Computed values

GGA-PBEsol gives Ge6 Hf1 Ta2 (C222, #21) a V/N of 16.2 A^3/atom.